r2SCAN+rVV10 run on rock-salt MgO(100)/fcc Cu(111) interface (remark: an idealized interface; this method failed its lab check) finished: high-frequency (clamped-ion) inverse interface capacitance = -1.5 m²/F, interface contribution to EOT (frozen ions) = -0.5 angstrom
r2SCAN+rVV10 run on cubic HfO2(111)/MoTe2 monolayer interface (remark: an idealized interface; this method failed its lab check) finished: high-frequency (clamped-ion) inverse interface capacitance = 5.9 m²/F, interface contribution to EOT (frozen ions) = 2.0 angstrom
r2SCAN+rVV10 run on monoclinic Ta2O5(100)/fcc Rh(111) interface (remark: an idealized interface; this method failed its lab check) finished: high-frequency (clamped-ion) inverse interface capacitance = -1.9 m²/F, interface contribution to EOT (frozen ions) = -0.6 angstrom
r2SCAN+rVV10 run on cubic SiC2N4(100) (distorted by relaxation)/hexagonal WN(10-10) interface (remark: an idealized interface; this method failed its lab check) finished: high-frequency (clamped-ion) inverse interface capacitance = -1.6 m²/F, interface contribution to EOT (frozen ions) = -0.6 angstrom
r2SCAN+rVV10 run on rock-salt MgO(100)/hexagonal MoN(10-10) interface (remark: an idealized interface; this method failed its lab check) finished: high-frequency (clamped-ion) inverse interface capacitance = 1.4 m²/F, interface contribution to EOT (frozen ions) = 0.5 angstrom
r2SCAN+rVV10 run on cubic ZrO2(110) (distorted by relaxation)/rutile IrO2(100) interface (remark: an idealized interface; this method failed its lab check) finished: high-frequency (clamped-ion) inverse interface capacitance = 2.4 m²/F, interface contribution to EOT (frozen ions) = 0.8 angstrom
r2SCAN+rVV10 run on cubic SrF2(111)/fcc Ni(111) interface (remark: an idealized interface; this method failed its lab check) finished: high-frequency (clamped-ion) inverse interface capacitance = -0.5 m²/F, interface contribution to EOT (frozen ions) = -0.2 angstrom
r2SCAN+rVV10 run on orthorhombic AlGaN2(110)/cubic Fe(110) interface (remark: an idealized interface; this method failed its lab check) finished: high-frequency (clamped-ion) inverse interface capacitance = -1.7 m²/F, interface contribution to EOT (frozen ions) = -0.6 angstrom
r2SCAN+rVV10 run on P21/c La2SiO5(010) on Fm-3m HfN(100) (remark: carriers leaked into the film; an idealized interface; this method failed its lab check) finished: high-frequency (clamped-ion) inverse interface capacitance = -2.5 m²/F, interface contribution to EOT (frozen ions) = -0.9 angstrom
r2SCAN+rVV10 run on I-42d SiO2(110) on P63/mmc Ru(10-11) (remark: an idealized interface; this method failed its lab check) finished: high-frequency (clamped-ion) inverse interface capacitance = -2.9 m²/F, interface contribution to EOT (frozen ions) = -1.0 angstrom
r2SCAN+rVV10 run on Fm-3m SrF2(110) on I41/amd Mo2N(001) (remark: an idealized interface; this method failed its lab check) finished: high-frequency (clamped-ion) inverse interface capacitance = 1.3 m²/F, interface contribution to EOT (frozen ions) = 0.4 angstrom
r2SCAN+rVV10 run on rhombohedral AlF3(01-12)/bcc Ta(110) interface (remark: an idealized interface; this method failed its lab check) finished: high-frequency (clamped-ion) inverse interface capacitance = -2.0 m²/F, interface contribution to EOT (frozen ions) = -0.7 angstrom